Calculated properties

amorphous SiO2 with 4.1 Si-CH3 groups/nm², O atom (in C3H6O2; bonded to H and C; donating an H bond to O) of reacted EtCOOH (turned into C4H9O2 (with CH3 from the slab, on Si)), θ = 0.69 nm⁻² | r2SCAN on r2SCAN+rVV10 geometries (remark: one small patch, and a learned potential made the glass; other products may be lower) | Bader charge on O in the ground state: -1.19 e | QTAIM charge of O in the presence of the core hole, including the hole's charge: -0.89 e | Bader electrons gained by the adsorbate upon core-hole creation (overestimates the charge transfer): 0.25